1. Au₈Sb (space group I4/mmm), (110) facet, slab thickness = 12.6 Å: MS0 work function Φ 5.07 eV
2. Y₂Sc₃In₂N₇ (space group R3m): MS-B86bl computed largest E_g near the Fermi energy 0.945 eV, computed E_LUMO − E_HOMO 0.945 eV
3. HfTa2NbN4 (space group P3m1): GGA-PBEsol bulk modulus B 334 GPa
4. WSeTe (space group Pmmn), neutral antisite Se on the Te sublattice (SeTe), 24-atom simulation cell: r²SCAN computed largest E_g near the Fermi energy 1.004 eV, computed E_LUMO − E_HOMO 1.004 eV
5. K2NaZnF6 (space group I4/m), Rb atom occupying a K lattice site, 1 in 6: PET-OMAD-S (machine-learned potential) ΔE_sub 0.01 eV
6. Hf₂S₃ (space group R-3): r2SCAN+SOC electronic density of states near the Fermi level (within about 0.2 eV) 0.352 states/eV per atom
7. Y₈C₄Bi (space group C2/m), neutral missing Y atom (VY) (site 4 of 4), 26-atom simulation cell: r²SCAN mean radial displacement of the defect's first coordination shell (positive outward) 0.188 Å, largest atomic shift in the host crystal 0.316 Å
8. LaCu₃Ga₄ (space group P4/mmm), neutral missing Cu atom (VCu) (5-fold site), 32-atom supercell, referenced to the pure elements: HSE (remark: doubtful: it includes the strain energy of another functional's geometry) defect formation enthalpy ΔH_f 0.79 eV
9. CaLaAuGe (space group F-43m), neutral Ge self-interstitial (Geᵢ), 32-atom simulation cell: GGA-PBEsol electronic density of states near the Fermi level (within about 0.4 eV) 0.402 states/eV per atom
10. HfCo₆Ga₅ (space group Cmmm), (010) facet, slab thickness = 6.1 Å: HISS (remark: doubtful: it includes the strain energy of another functional's geometry) surface energy σ 0.57 J/m^2
11. K3Ta2PbO9 (space group P-3m1), Ba substituting for K (site 1 of 2), 1 in 6: LDA electronic density of states near the Fermi level (within about 0.4 eV) 0.366 states/eV per atom
12. LiCaGaN2 (space group P21/c), As substituting for N (site 2 of 2), 1 in 16: HSE length of lattice vector a 5.848 Å, cell length b 7.043 Å, length of lattice vector c 5.995 Å, average distance from the dopant site to its 4 nearest neighbors 2.337 Å, lattice volume change on a per-atom basis 5.548 %